Computed values

crystal; space group; theory; electron DOS mass mde [m_e]; conduction band effective density of states Nc at 300 K [cm⁻³]; energy distance to the next-lowest conduction band with the same spin orientation [eV]; energy offset to the CBM of the other spin channel [eV]; effective mass (holes) [m_e]; valence band DOS mass [m_e]
Mn2O3F; Imma; r²SCAN+U; 0.60; 1.2e+19; 1.29; 1.86; 2.3; 4.8